Computed values

With r2SCAN meta-GGA, we obtain for Hf on Al's site next to a vacancy of Al in α-Al2O3 (R-3c) (in its lowest form at each charge) (remark: not checked against measurements) an Ω_rel at q = 0 of 12.2 Å^3. Calculations on a defect pair of a silicon dopant on a hafnium site and a titanium dopant on a hafnium site in HfO2 (Pca21, No. 29) (lowest-energy configuration for each charge state) with r2SCAN meta-GGA (remark: not checked against measurements) yield an Ω_rel at q = 0 of -5.0 Å^3, a formation energy sensitivity to equibiaxial tensile strain in the (001) plane for the defect with charge 0, ∂E_form/∂ε of -14 meV/% and a dE_f/dε (uniaxial stress ∥ [100], tensile ε > 0, q = 0) of -104 meV/%.